DFT results

Calculations on a free-standing (100)-cut membrane of rutile-structured SnO2 (P42/mnm) comprising 6 cationic layers (2×1 cell of 30 Å² with 2 (O → 2 F) exchanges per face) with r2SCAN+rVV10 (remark: not checked against measurements) yield a d_1,2 (cation layers numbered from the surface, mean of both surfaces) of 2.338 Å, a d_2,3 (cation layers numbered from the surface, mean of both surfaces) of 2.370 Å and a d_3,4 (cation layers numbered from the surface, mean of both surfaces) of 2.371 Å.
With r2SCAN+rVV10, we obtain for a freestanding (100)-oriented antipolar Pbca Hf0.5Zr0.5O2 thin film with a thickness of 6 cation layers (orientation given in the axes of a 10.0 × 5.2 × 5.1 Å cell, Hf planes alternating with Zr planes, 1 HF per surface, in-plane cell area 27 Å²) (remark: not checked against measurements) a d_1,2 (cation layers numbered from the surface, mean of both surfaces) of 2.307 Å, a d_2,3 (cation layers numbered from the surface, mean of both surfaces) of 2.700 Å and a d_3,4 (cation layers numbered from the surface, mean of both surfaces) of 2.310 Å.
Calculations on a freestanding (112)-oriented tetragonal HfO2 (P42/nmc) thin film with a thickness of 8 cation layers (+3% biaxially strained bare slab, indexed to a 3.6 × 3.6 × 5.2 Å cell) with r2SCAN+rVV10 (remark: not checked against measurements; it may have no barrier to the lower form; only metastable) yield a d_1,2 (cation layers numbered from the surface, mean of both surfaces) of 1.335 Å, a d_2,3 (cation layers numbered from the surface, mean of both surfaces) of 1.906 Å, a d_3,4 (cation layers numbered from the surface, mean of both surfaces) of 1.699 Å and a d_4,5 (cation layers numbered from the surface, mean of both surfaces) of 1.747 Å.
With r2SCAN+rVV10, we obtain for a free-standing (010) slab of polar orthorhombic (Pca21) ZrO2 with 6 cation layers (polar along c, each face carrying 4 H2O per 27 Å² surface cell) (remark: not checked against measurements) a d_1,2 (cation layers numbered from the surface, mean of both surfaces) of 2.319 Å, a d_2,3 (cation layers numbered from the surface, mean of both surfaces) of 2.706 Å and a d_3,4 (cation layers numbered from the surface, mean of both surfaces) of 2.349 Å.
With r2SCAN+rVV10, we obtain for a free-standing (101)-cut membrane of rutile-structured GeO2 (P42/mnm) comprising 6 cationic layers (in-plane lattice: relaxed, reference area: as cut, surfaces: bare) (remark: not checked against measurements) a d_1,2 (cation layers numbered from the surface, mean of both surfaces) of 2.383 Å, a d_2,3 (cation layers numbered from the surface, mean of both surfaces) of 2.440 Å and a d_3,4 (cation layers numbered from the surface, mean of both surfaces) of 2.419 Å.